DFT results

Calculations on the reaction Ni(Me-amd)* → Ni* + Me-amd* on Al/Ni-terminated NiAl(110) precovered with 12.8 Al per nm² (0.94 nm² cell, Me-amd: N,N'-dimethylacetamidinate) with harmonic transition-state theory on r2SCAN+rVV10//rev-vdW-DF2 (remark: the same calculation in rev-vdW-DF2 missed its lab check on clean surfaces' barriers; the surface itself rearranges) yield a log10 of the forward rate constant in s⁻¹ at 200 °C of 10.8, a log10 of the forward rate constant in s⁻¹ at 300 °C of 11.3, a log10 of the forward rate constant in s⁻¹ at 400 °C of 11.7 and a log₁₀(k_−1/s⁻¹), reverse step, per site with θ = 1 for each reacting adsorbate, T = 300 °C of 8.2.

Calculations on La,F-codoped polar orthorhombic Hf0.5Zr0.5O2 (Pca2₁) with La on 6.25% of cation sites and F on 3.12% of anion sites (stress-free cell, one SQS of composition Hf15Zr15La2O62F2, uniform +P to -P reversal, polar ↔ spacer layers) with r²SCAN (remark: the same calculation in r2SCAN+rVV10 missed its lab check; another path to the same state is lower; real films switch at far lower fields) yield an ideal coercive field from the steepest point of the switching energy profile, forward of 11.0 MV/cm and a backward-switching intrinsic E_c, from the steepest gradient of the energy–polarization path of 5.7 MV/cm.

Calculations on V_W with a neighbouring H adatom in free-standing 1L 2H-WSe2 with dielectric-dependent range-separated hybrid r2SCAN (remark: such values missed their lab check) yield an ε(0/+) − E_v of 0.50 eV, an E_c − ε(0/+) of 2.08 eV, a (+1/0) charge transition level relative to the vacuum level of -5.27 eV, an ε(-/0) − E_v of 1.40 eV, an E_c − ε(-/0) of 1.18 eV and a (0/-1) charge transition level relative to the vacuum level of -4.37 eV.

Calculations on a free-standing (110) film of 8 cation layers cut from monoclinic (P21/c) ZrO2 (with 3 × (O replaced by 2 F) on each face per 39 Å² cell) with r2SCAN+rVV10 (remark: not checked against measurements) yield a mean bond length of F bound to 3 cations (inside the film) of 2.21 Å and a mean Bader charge of F bound to 3 cations (inside the film) of -0.79 e.

Calculations on As on Al's site in MgAl2O4 spinel in Fd-3m (in the growth that favours it most, with chemical potentials relative to the elements of 0 eV for As and -5 eV for Al) with r2SCAN with HSE06 band edges (remark: an unsure finite-size correction; not checked against measurements) yield a formation energy in the -3 charge state with the Fermi level at the valence band maximum of 21.46 eV and a formation energy in the -4 charge state with the Fermi level at the valence band maximum of 28.32 eV.

Calculations on the CsCl-type RhAl(110) / 4 atomic planes of hcp Ru(0001) / CsCl-type RhAl(110) junction (bottom-up layer order, 5:10:5 surface-cell ratio, up to 3.3% applied strain, close-packed rows parallel) with r²SCAN (remark: an idealized interface) yield an interlayer spacing (between the Ru and the upper RhAl) of 2.28 Å, a minimum Ru–Al separation between Ru and the overlying RhAl of 2.57 Å and a minimum Ru–Rh separation between Ru and the overlying RhAl of 2.68 Å.

Calculations on a Ga atom (neighbours O at 1.81, 1.87 and 1.88 Å; H at 1.62 Å; nearest metal Zn at 2.83 Å; 1.62 Å from the defect) at an O vacancy holding one H (charge 0; as H on metal; the missing O was bonded to 2 In and 1 Ga; nearest metals Ga at 1.7 Å, In at 2.3 Å, In at 3.3 Å, Ga at 3.5 Å and Zn at 3.7 Å) in non-crystalline InGaZnO4 formed by cooling at 270 kelvin per picosecond with LAK on r2SCAN geometries (remark: not checked against measurements; a learned potential made the glass; the isotropic part lacks core polarization; this form is never the stable one in HSE06) yield a ⁶⁹Ga isotropic hyperfine coupling constant of 57.0 MHz, a smallest-magnitude principal component of the ⁶⁹Ga HFC tensor of 53.7 MHz, an intermediate-magnitude ⁶⁹Ga A-tensor principal component of 54.0 MHz and a largest-magnitude principal value of the ⁶⁹Ga hyperfine tensor of 63.2 MHz.

With r2SCAN+rVV10, we obtain for bis(tert-butylimido)bis(dimethylamido)molybdenum adsorbed on a full inhibitor layer of 3-hexyne (bound by hexyne → C6H9* + ½ H2; 3.4 per nm²), less one molecule per cell, on W (110), bare (1.48 nm² supercell) a smallest separation between an Mo atom of the molecule and an H atom of an inhibitor of 3.27 Å, a height of the precursor Mo atom above the topmost heavy atom of the undisturbed layer of 2.7 Å and a sum of the Bader net atomic charges over the adsorbed molecule of 0.00 e.

Calculations on the gas-phase dissociative ionization e⁻ + MoCp2Me → MoCp2⁺ + CH3 + 2 e⁻ with PBE0-D3(BJ)//ωB97X-D3(BJ) (remark: not checked against measurements) yield a thermochemical threshold at 0 K of 7.53 eV.

Calculations on *CH3CH2CH3 → *CH3CH2CH2 + *H on the Al/Co-terminated CoAl(110) facet with rev-vdW-DF2 yield a transition-state C–H bond length for the bond being broken of 1.57 Å, a modulus of the imaginary harmonic frequency of the transition structure on a rigid slab of 942 1/cm, a net adsorbate charge at the transition state from Bader analysis of -0.26 e and a ΔZPE‡ (forward) of -0.13 eV.

With PBE0-D3(BJ) on r2SCAN+rVV10 geometries, we obtain for the reaction Si-O + HF → Si-F + H-O of one molecule with one Si-O bond in borosilicate glass with four B to 15 Si (modelled as Si30B8O72) (at one 1.63 Å bond picked as typical, with the attacked Si bonded to 4 O, and the leaving O to 2 Si at an angle of 126° to the bond) (remark: the glass is a bond-switching model; the highest of 2 saddles) a theoretical zone-center band gap of the transition-state supercell of 8.14 eV.

Calculations on a shorted metal-ferroelectric-metal structure of Pca2_1 Hf0.5Zr0.5O2(111) with Ru(0001) as top and bottom electrodes (6 cation planes thick, ordered alloy, hcp Ru strained to fit the film, abrupt single-domain model, polarization counted from cubic fluorite, with 1 O removed for each outermost cation at its top interface, polarized toward the top interface) with TASK on r2SCAN+rVV10 geometries (remark: not checked against measurements) yield a Δ(E_CBM − E_F) at the top interface relative to the stoichiometric termination of -0.74 eV.

With optB88-vdW//rev-vdW-DF2, we obtain for the reaction Mo(PF3)6(g) + 9 N2H4(g) → Mo(s) + 9 N2(g) + 6 PH3(g) + 18 HF(g) (remark: this method missed its lab check, putting depositions too far uphill) a ΔE_elec of reaction of 9.37 eV, a ΔG_rxn (200 °C, each gas at 1 bar) of -10.02 eV, a ΔG_rxn (300 °C, each gas at 1 bar) of -13.39 eV and a ΔG_rxn (400 °C, each gas at 1 bar) of -16.78 eV.

With LC-ωPBE-D3(BJ)/SMD//B3LYP-D4, we obtain for the aqueous cleavage of the Hf-O bond of Hf(OH)3-OZr(OH)3 (a cluster model of doped or mixed HfO2) by H3PO4 (1 M etchant, 3 more waters treated explicitly, bond from the metal to the incoming group forms first) (remark: this method missed its lab check; the change with temperature is unreliable; rough, as its top isn't a saddle; B3LYP-D4 and ωB97M-V disagree, so the saddle may be misplaced; the metal has fewer neighbors than in many solids, so may react far more easily than its film; the metal may hold too few waters; ωB97M-V's barriers on metals are below measured ones; forms with a further bridge, which can be much lower, were left out) a log10 of the Eyring rate constant per bond (s⁻¹) at 80 °C and 1 M etchant of -0.2 and a log10 of the Eyring rate constant per bond (s⁻¹) at 160 °C and 1 M etchant of 1.8.

With RPBE//r2SCAN+rVV10, we obtain for the etch step *TaCl4 + *Cl → TaCl5(g) (the Ta is an adatom, and takes Cl from the terrace) on Ta(110) with 3.3 Cl per nm² on its terrace (1.23 nm² cell) (remark: not checked against measurements; its electronic state is in doubt) a reaction energy to the adsorbed product in its most stable configuration found of 0.99 eV and a product desorption energy, starting from its lowest-energy adsorption mode found of 1.84 eV.

With transition-state theory on rev-vdW-DF2//r2SCAN+rVV10, we obtain for the reaction H2 → H* + H* (on the surface's metal atoms) on clean (100) surface of TiN (1.16 nm² slab cell, gas phase at 10 Pa) (remark: r2SCAN+rVV10 missed its lab check on barriers; assumes that the H is carried off) a log₁₀ of the net reaction rate per surface site (s⁻¹) at 150 °C, side reactions ignored of -10.1, a log₁₀ of the net reaction rate per surface site (s⁻¹) at 250 °C, side reactions ignored of -7.6, a log₁₀ of the net reaction rate per surface site (s⁻¹) at 350 °C, side reactions ignored of -5.8 and a log₁₀ of the net reaction rate per surface site (s⁻¹) at 450 °C, side reactions ignored of -4.6.

With GGA-PBEsol, we obtain for wurtzite GaN with Sc on 50% of the cation sites, with the dopants filling whole columns along c (stress-free, Ga24Sc24N48 cell, uniform polarization reversal through the layered hexagonal structure) a P_sp (half the switching charge along c) of 103.4 μC cm⁻².

Calculations on a freestanding [2-1-10]-oriented nanowire, 0.94 nm in diameter, of Ru in P63/mmc (14 atoms per unit cell, T = 300 K, transport along the wire axis) with PBEsol + non-self-consistent spin-orbit coupling on rescaled r2SCAN geometries (remark: not checked against measurements; functionals differ widely on its moments; its moments gain little, and may vanish with more k-points) yield a ballistic conductance of 15.2 G₀, a ballistic conductance per unit area of 1.70 ×10¹⁵ S/m², a Sharvin conductance per unit area relative to the bulk value of 1.17 and a (σ/τ)/(σ/τ)_bulk at equal constant τ of 0.658.

With r²SCAN, we obtain for P-substituted 4H-SiC (P63mc, 2.08% of C atoms replaced, dopant density 1.0×10²¹ cm⁻³) (periodic supercell, dopant charge state q = 0, h site next to 4 Si, undoped r2SCAN cell parameters, site point group 3m, SOC not included) (remark: not checked against measurements; another form is close in energy, and other methods may prefer it) a ratio of free-electron concentration to dopant concentration of 1.

With ωB97M-V//ωB97X-D3(BJ), we obtain for the gas-phase dissociation SiH2(NEt2)2 → SiH(NEt2)2 + H (remark: not checked against measurements) a 0 K bond dissociation energy of 3.98 eV.

Calculations on an inhibitor layer of (dimethylamino)trimethylsilane (bound by SiMe3(NMe2) + H* → SiC3H9* + C2H7N) on α-cristobalite SiO2(101) with 4.9 single silanols per nm² (1.63 nm² cell) with optB88-vdW//r2SCAN+rVV10 (remark: r2SCAN+rVV10 missed its lab check on layers' densities and losses) yield a saturation coverage θ_sat (filled until no sites remain or further molecules gain over 0.5 eV less than the first) of 2.5 molecules per nm².

Calculations on Cl at the Al site of the metastable Σ5 (310)[001] symmetric tilt boundary in θ-phase CuAl2 (segregation site: most open Al, boundary area per solute atom = 0.91 nm²) with r²SCAN (remark: not checked against measurements; a lower structure may exist; the solute relaxes over 1 Å off that site) yield an E_seg relative to a substitutional site in bulk CuAl2 (negative if bound) of -0.88 eV.

Calculations on the gas-phase dissociative ionization e⁻ + ZnEt(NCO) → ZnEt⁺ + NCO + 2 e⁻ with r2SCAN-D4//ωB97X-D3(BJ) (remark: not checked against measurements) yield a thermochemical threshold at 0 K of 11.50 eV.

Calculations on substitutional Al on the Zr site in the TiN(001)/m-ZrO2(010)/TiN(001) metal–insulator–metal stack (2.4 Å from the outermost atomic plane of the electrode at interface 1, coordinated by 1 N and 6 O, 9.2×10¹³ cm⁻²) with GGA-PBEsol (remark: one site in one model) yield a defect-induced gain in Bader electrons of the electrode of -0.27 and a Bader partial charge of Al of 2.54 e.

Calculations on the reaction SiHF3* → SiF3* + H* on Ru/Si-terminated CsCl-type RuSi(110) with harmonic transition-state theory on r2SCAN+rVV10//rev-vdW-DF2 (remark: the same calculation in rev-vdW-DF2 missed its lab check on barriers; the path may rise further; it probably has a faster way to split; only an estimate, as no saddle converged) yield a log₁₀(k_−1/s⁻¹), reverse step, per site with θ = 1 for each reacting adsorbate, T = 300 °C of 2.8 and a reactive sticking coefficient at 300 °C (log10) of -1.5.

Calculations on O at an interstitial site in Ag in Fm-3m (P_O2 = 1 bar, solid solution only, compounds not considered) with r²SCAN (remark: this method missed its lab check on heats of solution) yield a log₁₀ solubility of O (O/host atomic ratio) at 100 °C of -5.6, a log₁₀ solubility of O (O/host atomic ratio) at 400 °C of -5.0 and a log₁₀ solubility of O (O/host atomic ratio) at 800 °C of -4.7.

Calculations on the reaction SiH2Cl* → SiH2* + Cl* (decomposition of an adsorbed fragment; the group's Cl moves to a surface Ge atom that is three or more bonds from its site, and its Si atom bonds to a surface Ge atom that is two bonds from its site) at the two atoms of one dimer (Ge-SiH2Cl and Sn-Cl) on otherwise clean Ge(001)-2×1 (2.56 nm² cell) with r2SCAN+rVV10 (remark: a state with two lone dangling bonds may have a lower, spin-polarized form; other bonds change too) yield a bond distance of the new Cl-Ge bond in the product state of 2.20 Å and a bond distance of the new Si-Ge bond in the product state of 2.45 Å.

With TASK on r2SCAN geometries, we obtain for bulk SnO2 (P42/mnm) in which Cl substitutes for 2.08 mol% of the O (dopant density 1.1×10²¹ cm⁻³) (periodically repeated neutral impurities of C_2v symmetry, r2SCAN lattice of the pure host, spin-orbit coupling not included) (remark: not checked against measurements; another form is close in energy, and other methods may prefer it) a doped-to-undoped band velocity ratio at the Fermi surface, corrected for supercell band folding of 1, a fraction of spectral weight remaining in the unfolded band at the Fermi surface (FS) of 96 %, a Cl-derived fraction of the band at the Fermi level E_F of 1.5 % and a projection of the pristine host band onto the atom the dopant replaces, at the Fermi surface of 0.9 %.

Calculations on the Os adatom on Al-terminated CsCl-type OsAl(111) (ideal cut, lowest-energy termination) with RPBE + transition-state theory with r2SCAN vibrations (remark: the same calculation in r2SCAN missed its lab check on pure metals' adatoms; this ideal face wouldn't be stable in equilibrium; uses lower magnetic states in which it wasn't relaxed) yield a log10 D of the defect itself, not weighted by its concentration, in cm²/s at 300 °C of -15.7.

With DD-RSH-CAM, we obtain for Na at an interstitial site in hexagonal InN a distance between Na and its nearest neighbor N in the +1 charge state of 2.27 Å.

Calculations on the band of the antisymmetric N-H stretch of weakly hydrogen-bonded NH2 bonded to Al (6 modes per cell) at the reacting site before the step N-H* + HfCl4 → N-HfCl3* + HCl on NH2/H-terminated AlN(10-10) (one NH2 on each surface Al, one H on each surface N) (cell area 0.9 nm²) with r2SCAN+rVV10 (remark: not checked against measurements) yield an I_IR per cell (E ⊥ surface) of 2.0 km/mol.

Calculations on an isolated neutral Na–Ba atom pair (energetically most favorable electronic state identified) with scalar-relativistic r2SCAN yield an energy of the second-lowest electron configuration found relative to the lowest at r = 2 Å of 0.16 eV, an energy of the second-lowest electron configuration found relative to the lowest at r = 2.2 Å of 0.14 eV, an energy of the second-lowest electron configuration found relative to the lowest at r = 2.4 Å of 0.19 eV, an energy of the second-lowest electron configuration found relative to the lowest at r = 2.6 Å of 0.28 eV, an energy of the second-lowest electron configuration found relative to the lowest at r = 2.8 Å of 0.17 eV and an energy of the second-lowest electron configuration found relative to the lowest at r = 3.25 Å of 0.18 eV.